{"compound": "monoclinic Ga2O3(100) covered by orthorhombic NdRhO3(011)", "method": "r²SCAN+rVV10 with HSE06 band edges", "remark": "4f levels left out", "E_v(film) - E_v(substrate) [eV]": 2.27, "E_c(film) - E_c(substrate) [eV]": 0.370}